Simulation summary

[r²SCAN+rVV10] bare Cu(111), N atom (bonded to 2 C and Si) of intact adsorbed SiH2(NEt2)2, coverage 0.67 per nm²: bond length d(N-C) = 1.46 angstrom, bond length d(N-Si) = 1.71 angstrom, height relative to the topmost heavy atom of the surface before adsorption = 3.2 angstrom
[r²SCAN+rVV10] bare Ru(0001), N atom (bonded to C and Mo, and to 2 Ru of the surface) of intact adsorbed Mo(NtBu)2(NMe2)2, coverage 0.63 per nm² (remark: partly dissociated, with a bond stretched by over 18%): bond length d(N-C) = 1.50 angstrom, bond length d(N-Mo) = 2.10 angstrom, shortest N–Ru bond length to the surface = 2.13 angstrom, longest N–Ru bond length to the surface = 2.21 angstrom, height relative to the topmost heavy atom of the surface before adsorption = 1.9 angstrom
[r²SCAN+rVV10] bare C54-TiSi2(001), N atom (bonded to 2 C and Ta) of intact adsorbed Ta(NtBu)(NEt2)3, coverage 0.64 per nm² (remark: the thin slab distorts; the surface is metastable, as it has a lower form; partly dissociated, with a bond stretched by over 18%; at best metastable, as a reacted form is lower; a bond of the surface opens): bond length d(N-C) = 1.47 angstrom, bond length d(N-Ta) = 2.04 angstrom, height relative to the topmost heavy atom of the surface before adsorption = 4.1 angstrom
[r²SCAN+rVV10] clean (0001) surface of cobalt, N atom (in C6H14N; bonded to 2 C, and to 2 Co of the surface) of the adsorbed product of the step SiH3(NiPr2) → SiH3* + NiPr2*, adsorbed at a surface density of 1.19 × 10¹⁴ per cm² (remark: the product may have lower forms): bond length d(N-C) = 1.49 angstrom, d(N–Co_surf) = 2.03 angstrom, height relative to the topmost heavy atom of the surface before adsorption = 1.8 angstrom